DFT results

* L12 MnNi3 [Pm-3m], -2% uniaxial strain along [001]: HISS (remark: doubtful: the run may have ended in a false, metastable or unconverged electronic or spin state) electronic density of states near the Fermi level (within about 0.2 eV) 0.297 states/eV per atom, spin polarization ratio near the Fermi energy -27.49 %, strain energy 0.590 meV atom⁻¹, σ_uniaxial (tensile > 0) -1.294 GPa
* HfTiTe4 [P2/m], at 1.5 GPa: LDA electronic density of states near the Fermi level (within about 0.2 eV) 0.402 states/eV per atom
* LaAg2Al2 [I4/mmm]: HSEsol electronic density of states near the Fermi level (within about 0.2 eV) 0.448 states/eV per atom
* ZrPS [P4/nmm]: HSE06 electronic density of states near the Fermi level (within about 0.2 eV) 0.252 states/eV per atom